## C10H14MgN4O8 (space group P-1)
r2SCAN+rVV10 results
⟨V_Bader⟩(Mg): 4.7 Å3
⟨V_Bader⟩(C): 9.0 Å3
⟨V_Bader⟩(O): 17.3 Å3
⟨V_Bader⟩(N): 12.7 Å3
⟨V_Bader⟩(H): 3.5 Å3

## Ag-Zn-Ga compound Ag₂Zn₉Ga (space group #123)
DFT-r2SCAN results
⟨V_Bader⟩(Ag): 17.9 Å3
⟨V_Bader⟩(Zn): 14.1 Å3
⟨V_Bader⟩(Ga): 16.4 Å3

## BaAu₂SnSe₄ (barium gold tin selenide) (space group #40)
r2SCAN+rVV10 results
⟨V_Bader⟩(Ba): 28.5 Å3
⟨V_Bader⟩(Au): 26.7 Å3
⟨V_Bader⟩(Sn): 20.6 Å3
⟨V_Bader⟩(Se): 31.1 Å3

## La3IrPd2Sn3 (space group P-62m)
DFT-r2SCAN results
⟨V_Bader⟩(La): 22.0 Å3
⟨V_Bader⟩(Ir): 24.4 Å3
⟨V_Bader⟩(Pd): 25.0 Å3
⟨V_Bader⟩(Sn): 24.4 Å3

## Sc-Ni-Ru-Ga compound Sc₄Ni₂RuGa (space group #166)
DFT-r2SCAN results
⟨V_Bader⟩(Sc): 10.9 Å3
⟨V_Bader⟩(Ni): 20.3 Å3
⟨V_Bader⟩(Ru): 25.2 Å3
⟨V_Bader⟩(Ga): 23.8 Å3

## Ba-Mg-In compound Ba₂Mg₁₂In₇ (space group #147)
DFT-r2SCAN results
⟨V_Bader⟩(Ba): 30.3 Å3
⟨V_Bader⟩(Mg): 9.9 Å3
⟨V_Bader⟩(In): 54.4 Å3

## Ba₃S₄I₂ (space group #15)
r2SCAN+rVV10 results
⟨V_Bader⟩(Ba): 27.1 Å3
⟨V_Bader⟩(S): 28.9 Å3
⟨V_Bader⟩(I): 49.9 Å3

## YGaSnBr₆ (yttrium gallium tin bromide) (space group #102)
r2SCAN+rVV10 results
⟨V_Bader⟩(Y): 15.0 Å3
⟨V_Bader⟩(Ga): 23.0 Å3
⟨V_Bader⟩(Sn): 23.6 Å3
⟨V_Bader⟩(Br): 41.0 Å3

## Cr-Al compound CrAl₂ (space group #62)
DFT-r2SCAN results
⟨V_Bader⟩(Cr): 15.2 Å3
⟨V_Bader⟩(Al): 14.5 Å3

## MoOCl₄ (molybdenum(VI) tetrachloride oxide) (space group #2)
r2SCAN+rVV10 results
⟨V_Bader⟩(Mo): 10.8 Å3
⟨V_Bader⟩(O): 16.6 Å3
⟨V_Bader⟩(Cl): 28.1 Å3

## WMo₂Mn₅B₂ (tungsten molybdenum manganese boride) (space group #127)
DFT-r2SCAN results
⟨V_Bader⟩(W): 16.2 Å3
⟨V_Bader⟩(Mo): 14.6 Å3
⟨V_Bader⟩(Mn): 10.5 Å3
⟨V_Bader⟩(B): 9.2 Å3

## La-Ir-In compound La₅Ir₂In (space group #140)
DFT-r2SCAN results
⟨V_Bader⟩(La): 26.4 Å3
⟨V_Bader⟩(Ir): 30.9 Å3
⟨V_Bader⟩(In): 43.7 Å3

## Rh-Au-Zn compound RhAuZn₆ (space group #69)
DFT-r2SCAN results
⟨V_Bader⟩(Rh): 17.4 Å3
⟨V_Bader⟩(Au): 19.6 Å3
⟨V_Bader⟩(Zn): 12.9 Å3

## Cs-Ca-Bi compound CsCaBi (space group #129)
r2SCAN+rVV10 results
⟨V_Bader⟩(Cs): 45.3 Å3
⟨V_Bader⟩(Ca): 17.3 Å3
⟨V_Bader⟩(Bi): 69.4 Å3

## Nb-Ni-In compound NbNi₆In (space group #123)
DFT-r2SCAN results
⟨V_Bader⟩(Nb): 12.1 Å3
⟨V_Bader⟩(Ni): 12.0 Å3
⟨V_Bader⟩(In): 14.2 Å3

## Co-Ni compound CoNi₂ (space group #12)
DFT-r2SCAN results
⟨V_Bader⟩(Co): 10.3 Å3
⟨V_Bader⟩(Ni): 10.7 Å3